First-principles data

Within harmonic transition-state theory on RPBE//rev-vdW-DF2, CH₃CH₂CH₂CH₂* → CH₃CH₂CH₂CH* + H* on Ru(101̄5) is found to have a log10(k1/s⁻¹), forward step, T = 200 °C of 8.3, a log10(k1/s⁻¹), forward step, T = 300 °C of 9.1, a log10(k1/s⁻¹), forward step, T = 400 °C of 9.8 and a log10 kb (s⁻¹ per site, unit coverages) at 300 °C of 7.7.

Within harmonic transition-state theory on rev-vdW-DF2, CH₃CH₂OH* → CH₃CHOH* + H* on Mo(110) precovered with 1.8 CH₂CHCHCH₂/nm² (supercell area of 1.12 nm²) (remark: this method missed its lab check on clean surfaces' barriers) is found to have a log10(k1/s⁻¹), forward step, T = 200 °C of 7.5, a log10(k1/s⁻¹), forward step, T = 300 °C of 8.4, a log10(k1/s⁻¹), forward step, T = 400 °C of 9.1 and a log10 kb (s⁻¹ per site, unit coverages) at 300 °C of 3.5.